First-principles data

1. silica in P21, +3% shear strain between [100] and [010]: non-SCC DFTB (tight binding) strain energy per atom 1.070 meV/atom, shear stress τ 0.825 GPa
2. Ag3Sn in P63/mmc, +1.6% biaxial strain in the (10-10) plane, other dimensions held: PET-OMat-S (machine-learned potential) strain energy per atom 4.642 meV/atom, mean in-plane stress (negative in compression) 2.247 GPa
3. In2Ga5PSb6 in R3m, +1.2% uniaxial strain along [0001]: CHGNet 0.3.0+D3(BJ) (machine-learned potential) (remark: doubtful: it relaxed to a cell whose proportions differ from the given one's by over 8%) strain energy per atom 0.481 meV/atom, stress along the uniaxial loading direction (positive for tension) 0.467 GPa
4. V6MoFe in P4/mmm, +2.4% biaxial strain in the (001) plane, other dimensions held: PET-OMat-S (machine-learned potential) strain energy per atom 20.23 meV/atom, mean in-plane stress (negative in compression) 9.685 GPa
5. Ag2CdSiSe2Te2 in Fmm2, +2% biaxial strain in the (001) plane: GGA-PBEsol strain energy per atom 2.937 meV/atom, mean in-plane stress (negative in compression) 0.857 GPa
6. Hf2NiSi2 in C2/m, +2.4% biaxial strain in the (001) plane, other dimensions held: r2SCAN meta-GGA (remark: doubtful) strain energy per atom 20.76 meV/atom
7. LaTaN2O in Fmmm, +0.75% biaxial strain in the (001) plane: r2SCAN meta-GGA strain energy per atom 1.757 meV/atom, mean in-plane stress (negative in compression) 3.094 GPa
8. Sr2IrRhZn4 in Amm2, +1.12% shear strain between [001] and [100]: PET-MAD-S 1.6 (machine-learned potential) strain energy per atom 0.166 meV/atom, shear stress τ 0.234 GPa
9. Co5Cu in P2/m, +3% biaxial strain in the (010) plane: MEAM (force field) strain energy per atom 17.44 meV/atom, mean in-plane stress (negative in compression) 8.595 GPa
10. Ga6P2AsSb3 in P3m1, +1% biaxial strain in the (0001) plane: r2SCAN meta-GGA strain energy per atom 1.988 meV/atom, mean in-plane stress (negative in compression) 1.393 GPa
11. Ru2CoPt4Cu in P4/mmm, -1% biaxial strain in the (001) plane: PET-OMat-S (machine-learned potential) strain energy per atom 3.025 meV/atom, mean in-plane stress (negative in compression) -3.517 GPa
12. In5As3S3 in Pmm2, +3.6% biaxial strain in the (010) plane, other dimensions held: GGA-PBEsol strain energy per atom 17.01 meV/atom, mean in-plane stress (negative in compression) 2.682 GPa